{"compound": "a-InGaZnO4 at a low density of 4.75 g/cm³", "system": "O atom (bonded to 1 In, 1 Ga and 2 Zn at 1.86 to 2.19 Å), pristine structure from quench run 3", "method": "HSE06 on r2SCAN geometries", "remark": "such values missed their lab check; a learned potential made the glass; the sign means little, as η is near 1", "C_Q(¹⁷O) [MHz]": 1.82}
{"compound": "gaseous 1,3-C4H6", "system": "name: 1,3-butadiene", "method": "binary-encounter-Bethe (BEB) theory on Hartree-Fock orbitals with an ωB97M-V threshold", "remark": "not checked against measurements", "kiz (Maxwellian, Te = 2 eV) [m³/s]": 3e-16, "kiz (Maxwellian, Te = 3 eV) [m³/s]": 2.1e-15, "kiz (Maxwellian, Te = 5 eV) [m³/s]": 1.3e-14, "kiz (Maxwellian, Te = 10 eV) [m³/s]": 6.5e-14}
{"compound": "α-quartz silicon(IV) oxide", "system": "scandium substitutional on silicon, global-minimum configuration found for each charge state", "method": "hybrid DFT (HSE06)", "remark": "the supercell may bias an open shell's anisotropy; not checked against measurements", "(0/-1) charge transition level above the VBM at -1.5% hydrostatic volume change [eV]": 1.430, "(0/-1) charge transition level above the VBM at +1.5% hydrostatic volume change [eV]": 1.422, "CTL (0/-1) referenced to the valence band edge, -2% in-plane biaxial strain on (001) [eV]": 1.432, "CTL (0/-1) referenced to the valence band edge, +2% in-plane biaxial strain on (001) [eV]": 1.412, "thermodynamic transition level (0/-1) relative to the valence band maximum, uniaxial stress along [100] giving -1% strain, energetically preferred orientation [eV]": 1.430, "thermodynamic transition level (0/-1) relative to the valence band maximum, uniaxial stress along [100] giving +1% strain, energetically preferred orientation [eV]": 1.414}
{"compound": "CH2NH2 adsorbed on Ru(10-15)", "method": "r2SCAN+rVV10//rev-vdW-DF2", "remark": "the same calculation in rev-vdW-DF2 missed its lab check", "formation energy w.r.t. CH4(g) + NH3(g) + H2(g) [eV]": -0.33}